{"compound": "TlPt2Se3", "space_group": "#164", "system": "vacancy on the Tl sublattice (V_Tl)", "method": "r2SCAN with HSE06 band edges", "E(0/-) - E_VBM [eV]": 0.01, "E_CBM - E(0/-) [eV]": 0.98}
{"compound": "Y2Si2O7", "space_group": "P21/m", "system": "(010) surface, ending in half a plane of Y over 2 O, from the bulk band edges", "method": "HSE06", "E_vac − E_VBM [eV]": 5.55}
{"compound": "Y5Si3C(10-10) surface", "space_group": "#193", "system": "outermost layer Si, subsurface Y", "method": "r²SCAN", "direction-averaged surface stress (tensile positive) [N/m]": 0.3}
{"compound": "monoclinic HfO2", "space_group": "#14", "system": "vacancy on the Hf sublattice paired with a Si-for-Hf substitution (V_Hf–Si_Hf)", "method": "HSE06", "remark": "Si_Hf–v_Hf can rearrange into a lower defect", "binding energy of the complex for (Si_Hf–V_Hf)^3- from Si_Hf^0 + V_Hf^3- (energy released on pairing) [eV]": 2.25}